Calculated properties

| Crystal | System | Functional | Remark | Result |
|---|---|---|---|---|
| aqueous oxidation of the Si-H bond of Si(AsH2)(SiH3)(OH)-H (a cluster model of silicon with arsenic) by peracetic acid | +3 explicit H₂O, c(etchant) = 1 mol/L, stepwise oxidation, alternative to the most favorable path found | PBE0-D3(BJ)/SMD//B3LYP-D4 | this method missed its lab check | Gibbs energy of activation at 25 °C taken as the largest increase from the reactants or any preceding minimum 95.9 kJ mol⁻¹ |
| aqueous-phase Si–O bond scission by HF in the Si model cluster SiH₂(SiH₃)-OH | 3 added explicit waters, c(etchant) = 1 mol/L, along the associative path | LC-ωPBE-D3(BJ)/SMD//B3LYP-D4 | this method missed its lab check | Gibbs energy of activation at 25 °C taken as the largest increase from the reactants or any preceding minimum 56.9 kJ mol⁻¹; log10 k (Eyring, per bond, k in s⁻¹, 25 °C, 1 M etchant) 2.8 |
| aqueous cleavage of the Si-N bond of Si(NHSiH3)2(OH)-NHSiH3 (a cluster model of silicon nitride) by NH2OH (by its O) | microsolvated by 3 extra waters, 1 mol/L etchant, associative route, not the most favorable path found | LC-ωPBE-D3(BJ)/SMD//B3LYP-D4 | this method missed its lab check; ωB97M-V's Si-N barriers are far below those from measured etch rates | Gibbs energy of activation at 25 °C taken as the largest increase from the reactants or any preceding minimum 63.8 kJ mol⁻¹ |
| SiON wet-etch step in which HF and H₃O⁺ jointly cleave the Si-N bond of the model cluster Si(NHSiH₃)(OSiH₃)(OH)-NHSiH₃ in water | associative mechanism, 3 additional explicit waters, preformed etchant complex at 1 mol/L | PBE0-D3(BJ)/SMD//B3LYP-D4 | this method missed its lab check; ωB97M-V's Si-N barriers are far below those from measured etch rates | Gibbs energy of activation at 25 °C taken as the largest increase from the reactants or any preceding minimum 34.0 kJ mol⁻¹; common logarithm of the transition-state theory (TST) rate per bond per second with 1 molar pre-associated etchant at 25 °C 6.8 |
| OH⁻ attack in water that cleaves the Ge–O bond of Ge(OH)₂F-OSiH₃ (a molecular model of SiGe oxide) | 3 added explicit waters, c(etchant) = 1 mol/L, along the associative path | r2SCAN-D4/SMD//B3LYP-D4 | this method missed its lab check | Gibbs energy of activation at 25 °C taken as the largest increase from the reactants or any preceding minimum 45.2 kJ mol⁻¹; log10 k (Eyring, per bond, k in s⁻¹, 25 °C, 1 M etchant) 4.9 |
| Si–Cl bond cleavage by F⁻ in Si(SiH₃)₃–Cl (a cluster model of halogen-etched silicon) in aqueous solution | 1 further explicit water, etchant at 1 mol/L, associative path | DLPNO-CCSD(T)/CBS//B3LYP-D4 plus ωB97M-V/SMD solvation | this method missed its lab check; rough, as its top isn't a saddle; with so few waters the separated reactants lie too high, so the etchant seems too reactive | Gibbs energy of activation at 25 °C taken as the largest increase from the reactants or any preceding minimum 38.0 kJ mol⁻¹; log10 k (Eyring, per bond, k in s⁻¹, 25 °C, 1 M etchant) 6.1 |
| oxidation of the Ge-H bond in the SiGe cluster model Ge(SiH₃)₂F-H by aqueous peracetic acid | 3 additional explicit water molecules, 1 M etchant, stepwise oxidation | ωB97M-V/C-PCM//B3LYP-D4 | this method missed its lab check; B3LYP-D4 and ωB97M-V disagree, so the saddle may be misplaced; probably too high, as this functional overestimates saddles with a long O-O bond; ωB97M-V's barriers for Ge and SiGe are far above those from measured etch rates | Gibbs energy of activation at 25 °C taken as the largest increase from the reactants or any preceding minimum 130.8 kJ mol⁻¹; log10 k (Eyring, per bond, k in s⁻¹, 25 °C, 1 M etchant) -10.1 |
| Si-Si oxidation by HO₂⁻(aq) at SiHF-Si (edge of H-passivated Si10 cage, Si(100) cluster model) | 3 additional explicit water molecules, 1 M etchant, stepwise oxidation | ωB97M-V/C-PCM//B3LYP-D4 | this method missed its lab check | Gibbs energy of activation at 25 °C taken as the largest increase from the reactants or any preceding minimum 28.5 kJ mol⁻¹; log10 k (Eyring, per bond, k in s⁻¹, 25 °C, 1 M etchant) 7.8 |